LDA gives Bi2Br3I3 (space group Cm) an electron effective mass of 0.41 m₀. r2SCAN predicts that ordered Ge1.5Sn0.5SiN4 (space group Pm, no. 6) has an electron effective mass of 0.30 m₀. SCAN gives ordered Hf0.5Zr0.25Ti0.25NBr (space group Fmm2, no. 42) (remark: doubtful) an electron effective mass of 0.55 m₀. PBE+D3 gives a free-standing 2D crystal of Sn3ZnO4 (space group Amm2, no. 38) (layer number N = 1) an electron effective mass of 0.66 m₀. PBEsol gives Cs2AgInClF5 (space group I4mm, no. 107) an electron effective mass of 0.44 m₀. r2SCAN gives a free-standing 2D crystal of GaB3N3As (space group Cm, no. 8) (layer number N = 1) an electron effective mass of 0.67 m₀. PBEsol+D3 gives Al6P5N (space group P31m) an electron effective mass of 0.38 m₀. LDA predicts that a free-standing 2D crystal of monoclinic InSe (space group C2/m, no. 12) (layer number N = 1) has an electron effective mass of 0.32 m₀.